Simulation summary

adsorbate-free Ge(100) with buckled Ge-Ge dimers in a p(2×2) arrangement, Si atom (in SiH3; bonded to 3 H, and to Ge of the surface) of the adsorbed product of the step SiH3(NiPr2) → SiH3* + NiPr2*, adsorbate coverage of 0.78 per nm² by PBEsol ΔSCF on r2SCAN+rVV10 geometries (remark: not checked against measurements; the product may have lower forms) -> Si 2p3/2 core-level shift (CLS) referenced to Si coordinated by 3 H and N in gas-phase SiH3(NiPr2) -1.67 eV
Co (space group #194), freestanding (0001) thin film (t = 1.19 nm), slab of 6 atomic layers, ordered O adlayer (9.6 atoms/nm²) on the top surface, 300 K, transport along [11-20] by PBEsol (remark: not checked against measurements) -> width-normalized ballistic conductance at ΔE_F = -0.2 eV 12.9 G₀/nm, width-normalized ballistic conductance at ΔE_F = -0.1 eV 13.5 G₀/nm, width-normalized ballistic conductance at ΔE_F = +0.1 eV 14.0 G₀/nm, width-normalized ballistic conductance at ΔE_F = +0.2 eV 14.1 G₀/nm
OH-terminated amorphous SiO2 (4.1 OH nm⁻²), band of the symmetric C-H stretch of CH2 bonded to two C (mixed with the symmetric C-H stretch of CH3 bonded to C; one mode per cell) at the reacting site before the step O-H* + O-Si(nPr)Cl2* → (O)2Si(nPr)Cl* + HCl (earlier: Si(nPr)Cl3 binds at O-H and loses Cl as HCl), cell area 1.5 nm² by PBEsol (remark: such values missed their lab check in r2SCAN+rVV10; one small patch, and a learned potential made the glass) -> vibrational frequency in the harmonic approximation 2942 1/cm
Si2H6 on Ru/Si-terminated RuSi(110) (CsCl type) with 13.4 O/nm² precoverage, surface cell area 0.97 nm² by r2SCAN+rVV10//rev-vdW-DF2 (remark: the same calculation in rev-vdW-DF2 missed its lab check on clean surfaces; the surface itself rearranges; it may split as it lands; an adsorbate has partly split; the layer has a lower arrangement that the search missed; may include a further rebuilding of the surface; it binds differently on the clean surface) -> ΔΔE_ads vs. clean surface (positive = weaker binding) 2.72 eV
intermediate 1 for Si-N cleavage of Si(NH2)3-NH2 (Si3N4 cluster model) by NH3 in aqueous solution, 3 further explicit waters, etchant at 1 mol/L, associative path; at this point: adduct by B3LYP-D4/C-PCM -> d(Si–N) for the bond to the leaving group 1.766 Å
fourth intermediate in the aqueous cleavage of the Ge-N bond of GeF3-NH2 (a cluster model of the oxidised surface of a nitride of Ge) by F⁻, 3 further explicit waters, etchant at 1 mol/L, associative path; at this point: adduct by ωB97M-V/SMD//B3LYP-D4 -> Wiberg bond index of the Ge–N bond to the leaving group 0.48, IAO partial charge of the central Ge 1.82 e, net atomic charge of the leaving N from IAO population analysis -0.74 e, Ge-O Wiberg bond order (new bond) 0.64
near-interfacial H_i defect in the SiO2-on-4H-SiC(1-100) structure, 1.8 Å into the amorphous SiO2 from interface 2, bonded to 1 O at charge +1, bonded to 1 C at charge -1 by HSE06 (remark: one site in one model; the H stays a proton, with its electrons on the stack's own atoms; not converged with the cell's size; its depth differs with its charge; this method missed its lab check) -> position of the 0/-1 charge transition level relative to the valence-band maximum of 4H-SiC 0.95 eV, ε(0/-1) relative to the conduction band minimum of 4H-SiC, measured downward 2.18 eV, thermodynamic transition level ε(0/-1) relative to the valence band maximum of amorphous SiO2 3.40 eV, (0/-1) charge transition level below the CBM of amorphous SiO2 4.07 eV
Mn substituting for Si at the (112)[1-10] Σ3 symmetric tilt grain boundary in fluorite-type CoSi2, Si substitutional site, 2.4 Å off the boundary plane, 1 solute/1.04 nm² by r²SCAN (remark: not checked against measurements) -> segregation energy from substitutional solution in the CoSi2 bulk (negative when the solute is bound) -0.18 eV
CaF2 (space group Fm-3m), Y on Ca's site next to interstitial H, charge 0, C4v symmetry, local vibrational mode: the 3rd highest of 3, mostly of atoms other than the defect's H by r²SCAN (remark: may lie within the host's longitudinal optical band) -> mode kinetic energy fraction on F at 2.35 Å from the defect's H 0.18, fraction of the mode's kinetic energy on an F atom 2.36 Å from the defect's H (largest fraction among 3 such atoms) 0.13, proportion of the vibrational mode's kinetic energy carried by an F neighbour 2.36 Å away from the H of the defect (2nd greatest share of 3 such neighbours) 0.09, mode kinetic energy fraction on F at 2.36 Å from the defect H atom (3rd highest value among 3 such neighbors) 0.09, mode kinetic energy fraction on F at 2.61 Å from the defect's H 0.05, kinetic energy distribution (KED) fraction for the more strongly contributing of 2 F atoms located 2.62 Å from the defect H 0.03
NH3 on Al-terminated D0₂₃-ZrAl3(110) by rev-vdW-DF2 -> d_min(N–Al), adsorbate N to surface Al 2.09 Å, d(N–H) in the adsorbate 1.03 Å
amorphous ternary oxide containing indium and gallium in a mole ratio of 2 to 1, O atom (neighbours Ga at 1.84 Å (which has 4 O), In at 2.06 Å (5 O), In at 2.10 Å (6 O)), quenched configuration 8, free of defects, after an energy-lowering rearrangement, broadening width 1 eV, measured ZnO peak used as the energy calibration standard by r2SCAN with a full core hole (remark: not checked against measurements; a learned potential made the glass) -> cross section at the 1st of 3 maxima in the O K-edge NEXAFS spectrum 0.73 Mb, O K-edge XAS intensity at the top of peak 2 of 3 (as a cross section) 1.15 Mb, σ_peak (O K-edge XAS, peak 3 of 3) 0.33 Mb
otherwise clean InP(111)A-2×2, reaction H2(g) + CH3* → H* + CH4(g) (exchange with a surface group; the molecule's H atom bonds to the surface group's C atom, and the rest of the molecule stays on the surface) at a surface In atom, a neighbouring P bears H, 1.80 nm² cell by r2SCAN+rVV10 -> transition-state interatomic distance of the H–C bond made in the reaction 1.49 Å, TS bond length of the H–H bond that is cleaved 0.97 Å, transition-state interatomic distance of the In–C bond broken in the reaction 2.42 Å, lower limit of the transition-state imaginary frequency 1025 1/cm
isolated W adatom on Mo(110) with 25% Ga in the top layer by PBEsol (remark: the same calculation in r2SCAN+rVV10 missed its lab check on metal adatoms; the added element's arrangement is assumed) -> E_ads (vs. isolated atom, negative = bound) -6.952 eV
non-crystalline Al2O3 carrying 7.2 fluorine atoms per nm² of surface, intact adsorbed MgCp2, adsorbate coverage of 0.90 per nm² by r2SCAN on r2SCAN+rVV10 geometries (remark: one small patch, and a learned potential made the glass; the surface is metastable, as it has a lower form; partly dissociated, with a bond stretched by over 18%; a bond of the surface opens) -> adsorbate-induced vacuum level shift relative to the adsorbate-free surface -1.10 eV
substitutional chlorine impurity (Cl_O) in amorphous In-Ga-Zn-O of composition In:Ga:Zn = 2:3:1, O site, d(O–Ga) = 1.88, 2.02 Å, d(O–Zn) = 2.12 Å and d(O–In) = 2.22 Å in the defect-free cell by HISS (remark: a learned potential made the glass; not checked against measurements; one site in one model; includes a lasting rearrangement of the glass) -> Fermi level, counted upwards from the conduction band minimum, at which the ion takes two electrons and parts into a neutral O vacancy and a distant ion (charge +1) 0.27 eV
Co diffusion along the Σ13 (31-40)[0001] symmetric tilt grain boundary in hcp Ru by PBEsol (remark: the same calculation in r2SCAN missed its lab check) -> energy barrier for migration along [0001] of the pair formed by Co on a Ru site and a Ru vacancy 1.71 eV, energy barrier for migration along [5-720] of the pair formed by Co on a Ru site and a Ru vacancy 2.13 eV, Co interstitial(cy) migration barrier along [0001] 2.05 eV, Co interstitial(cy) migration barrier along [5-720] 2.24 eV
otherwise clean GaN(10-10) surface, reaction NH3(g) + CH3* → NH2* + CH4(g) (exchange with a surface group; the molecule's H atom bonds to the surface group's C atom, and the rest of the molecule stays on the surface) at a surface In atom next to N, with an H-terminated N neighbour, 1.32 nm² supercell by r2SCAN+rVV10 -> transition-state interatomic distance of the H–C bond made in the reaction 1.27 Å, transition-state interatomic distance of the N–H bond broken in the reaction 1.57 Å, transition-state interatomic distance of the In–C bond broken in the reaction 2.39 Å, lower limit of the transition-state imaginary frequency 845 1/cm
chlorine-on-oxygen substitutional defect in InGaZnO4 (amorphous, low density, 4.75 g/cm³), O site originally coordinated by three Zn at 1.95, 2.00 and 2.05 Å and one In at 2.06 Å by DD-PBE0 (remark: a learned potential made the glass; not checked against measurements; one site in one model; includes a lasting rearrangement of the glass) -> Fermi level, counted upwards from the conduction band minimum, at which the ion takes two electrons and parts into a neutral O vacancy and a distant ion (charge +1) -0.42 eV
amorphous SiOₓ with x = 1.75 (modelled as Si40O70), reaction Si-Si + NH3 → Si-NH2 + H-Si of one molecule with one Si-Si bond, at one 2.32 Å bond picked as typical, with the attacked Si bonded to 3 O and 1 Si, and the leaving Si to 2 O and 2 Si at angles of 106°, 106° and 117° to the bond, in the product by r2SCAN+rVV10 (remark: the glass is a bond-switching model; other bonds change too) -> separation between the attacked Si and the departing Si 3.04 Å, distance of the molecule's nitrogen atom from the attacked silicon atom 1.74 Å, r(N_mol···H_transferred) 2.33 Å, distance of the transferred hydrogen atom from the leaving silicon atom 1.50 Å
wurtzite AlN with Mg on 12.5% of the cation sites and W on 4.17% of the cation sites, stress-free, one quasi-random Al40Mg6W2N48 cell by HSE06 on r2SCAN+rVV10 geometries (remark: this method missed its lab check) -> theoretical bandgap (counting any defect levels) 2.48 eV
free-standing Hf0.5Zr0.5O2 slab (parent phase: polar orthorhombic Pca21, orientation: (101), cation layers: 8), c-axis polarization, alternating hafnium and zirconium planes, HCl uptake of 3 per 37 Å² per side by one-shot HSE06 on r2SCAN+rVV10 orbitals and geometries (remark: not checked against measurements; the bare film is only metastable; it may have no barrier to the lower form; sensitive to the arrangement of H; only metastable) -> ionization potential change ΔI compared with the bare slab (bulk valence band top to vacuum level, both faces averaged) 2.11 eV
the gas-phase ligand exchange Pt(MeCp)(CH3)3 + Al(C2H5)3 → Pt(C2H5)(MeCp)(CH3)2 + Al(C2H5)2(CH3) by transition-state theory with Eckart tunneling on ωB97M-V//ωB97X-D3(BJ) (remark: not checked against measurements; a lower saddle may exist) -> log₁₀ of the rate coefficient in cm³ molecule⁻¹ s⁻¹ at 100 °C in the high-pressure limit -28.2, log₁₀ of the rate coefficient in cm³ molecule⁻¹ s⁻¹ at 200 °C in the high-pressure limit -25.9, log₁₀ of the rate coefficient in cm³ molecule⁻¹ s⁻¹ at 300 °C in the high-pressure limit -24.4, log₁₀ of the rate coefficient in cm³ molecule⁻¹ s⁻¹ at 400 °C in the high-pressure limit -23.3
C2H4 adsorbate on a clean MgO(100) substrate, coverage 0.71 × 10¹⁴ cm⁻², molecular state by HSE06-D3//r2SCAN+rVV10 -> adsorption energy E_ads (negative = exothermic) -0.41 eV
O at the Σ5 (310)[001] symmetric tilt grain boundary in bcc W, one solute atom per 0.79 nm² by RPBE (remark: only its sign in r2SCAN was checked against measurements) -> Rice-Wang change in work of separation per solute atom, solute at its most stable site on either fracture surface (negative if embrittling) -2.86 eV